Simulation summary

Compound, Space group, Theory, Result
Ge(PO4)(OH), "P21/c, No. 14", r2SCAN, electron mass (at 9° from the normal to the bc plane) 0.39 m_e; electron mass (at 9° from c) 0.50 m_e; electron mass (along b) 0.64 m_e
C17H13BrO2Se, "P-1, No. 2", r²SCAN+rVV10, "electrons per atom (filled shells, C 2p) 2.8; band centre from the valence band top (filled shells, C 2p) -4.89 eV; electrons per atom (filled shells, H 1s) 0.7; band centre from the valence band top (filled shells, H 1s) -5.78 eV; electrons per atom (filled shells, O 2p) 4.5; band centre from the valence band top (filled shells, O 2p) -3.03 eV"